Q: What does ωB97M-V//PBE0-D3(BJ) give for the gas-phase reaction InMe2I → InMeI + Me (remark: not checked against measurements)?
A: The bond-breaking enthalpy at 298 K is 261.6 kJ mol⁻¹, the ΔrG (298 K, 1 bar) is 215 kJ mol⁻¹, the ΔrG (500 K, 1 bar) is 182 kJ mol⁻¹ and the ΔrG (700 K, 1 bar) is 149 kJ mol⁻¹.

Q: What does HSE06 give for substitutional Mn (Mn_Si) in c-Si (charge -1, spin 2, about Cs symmetry, nucleus: Si with 3 Si at 2.33 to 2.36 Å and 1 Mn at 2.47 Å, 2.47 Å from the atom with the most spin) (remark: may be spin-contaminated; the isotropic part lacks core polarization)?
A: The isotropic hyperfine constant a(²⁹Si) is 44.4 MHz and the ²⁹Si dipolar hyperfine coupling T (A∥ = a_iso + 2T) is 7.18 MHz.

Task: estimate the PBEsol on r2SCAN+rVV10 geometries result for Ga-substituted CaTiO3 perovskite (2 Ga replacing Ti, 1 O vacancy, 8-f.u. cell) (lowest-energy configuration found, zero stress, space group Pm, pseudocubic axes with a ≤ b ≤ c) (remark: not checked against measurements).
Answer: ⟨Z*aa⟩ of Ga 4.16 e, mean Born effective charge Z*bb of Ga 4.23 e, average c-axis Born charge of gallium 2.15 e, ⟨Z*aa⟩ of O -2.88 e, mean Born effective charge Z*bb of O -2.87 e and average c-axis Born charge of oxygen -2.87 e

Task: estimate the RPBE//r2SCAN+rVV10 result for the reaction SiMe(NMe2)3 → C7H20N3Si* + H* (by C-H scission; SiMe(NMe2)3 = tris(dimethylamino)(methyl)silane) on bare Cu(111) (0.88 nm² cell) (remark: r2SCAN+rVV10 missed its lab check on barriers).
Answer: transition-state energy relative to the adsorbed state 0.10 eV and apparent activation energy relative to the separated reactants 1.53 eV

Task: estimate the optB88-vdW//rev-vdW-DF2 result for Cl loss from SiCl4* to give SiCl3* and Cl* on Si-terminated C49-TiSi2(021) (a axis shortest, b axis longest) (remark: the same calculation in rev-vdW-DF2 missed its lab check; DFT didn't follow the whole path).
Answer: ETS − EIS, with the adsorbed reactant as initial state 0.56 eV and transition-state level on the energy profile, with the gas-phase reactant as zero 0.10 eV

Q: What does r2SCAN give for OsAl(110), CsCl structure type, smooth bare surface (1×1 surface unit cell) (remark: the bare face reconstructs in a wider cell)?
A: The outermost interlayer spacing change (+ expansion, − contraction) is 0.1 %.

Q: What does r2SCAN on HSE06 geometries give for an oxygen divacancy (V_O–V_O) in monoclinic HfO2 in P21/c (charge -3, spin 1/2, on the O site with 4 Hf at a mean 2.20 Å and the O site with 4 Hf at a mean 2.20 Å, about Ci symmetry, nucleus: Hf with 7 O at 2.06 to 2.26 Å, 3.37 Å from the atom with the most spin, mean of 2 alike) (remark: hardly checked against measurements for such a metal; the orbital term is left out, and may be large; the isotropic part lacks core polarization)?
A: The isotropic hyperfine coupling constant of ¹⁷⁷Hf is 10.4 MHz and the ¹⁷⁷Hf anisotropic hyperfine parameter b (A∥ = a + 2b) is -0.18 MHz.

Task: estimate the RPBE result for diffusion of the Si vacancy along the coincidence interface of tetragonal MoSi2(110) with bcc Ta(110) (3:7 surface unit cells, twist angle 24.7°, in-plane strain in Ta of 1.4% and -3.1%) (remark: the same calculation in r2SCAN missed its lab check; an idealized interface).
Answer: segregation energy of the defect from the MoSi2 lattice interior (negative = trapped at the boundary) -0.53 eV

Q: What does transition-state theory on rev-vdW-DF2 give for a single Ni adatom on the adsorbate-free Ti-terminated TiN(111) face (remark: the same calculation in r2SCAN+rVV10 missed its lab check on barriers; the program warned about an electronic state)?
A: The hopping rate per path in the easiest direction at 25 °C is 3.3e+09 s⁻¹, the hopping rate per path in the easiest direction at 100 °C is 1.2e+10 s⁻¹ and the hopping rate per path in the easiest direction at 250 °C is 5.2e+10 s⁻¹.

Q: What does HSE06 on r2SCAN geometries give for an O atom (bonded to 1 In and 2 Ga; 3.83 Å from the defect) at an O vacancy holding one H (charge -1; as H on metal; the missing O was bonded to 2 In and 1 Ga; nearest metals In at 1.8 Å, Ga at 2.1 Å, In at 2.4 Å, In at 3.5 Å and Ga at 3.5 Å) in amorphous InGaZnO4 quenched at 270 K/ps (remark: such values missed their lab check; a learned potential made the glass; it may ionize in a larger cell; metals trap two of the electrons, and in HSE06 such forms are almost never as stable as charge +1)?
A: The ¹⁷O quadrupole coupling constant (C_Q) is 4.54 MHz.

Q: What does ωB97M-V//r2SCAN+rVV10 give for the reaction Ni(acnac)* + Hacnac(g) → Ni(acnac)2* + H* (on O) (acnac = 4-iminopent-2-en-2-olate) at a top Ni atom (originally bonded to 5 O) on pristine NiO(100) surface (in-plane supercell area: 1.38 nm2) (remark: not checked against measurements)?
A: The ligand uptake energy (negative = exothermic) is -1.64 eV.

Task: estimate the r2SCAN+rVV10 with PBEsol's Born charges and ε∞ result for rutile TiO2 with 1 Si for Ti in 8 formula units ((110) film at -2% biaxial strain, space group C2/m, the ideal rutile cell's axes a ≤ b, single domain at 0 K and fixed strain) (remark: this method missed its lab check; for one orientation of the dopants; undoped rutile TiO2 comes out much too soft).
Answer: average static permittivity ⟨εs⟩ 53.5, static out-of-plane permittivity 66.2, total (electronic + ionic) dielectric constant along a 52.7, zero-frequency dielectric constant for E ∥ b 52.7 and c-axis static κ 55.3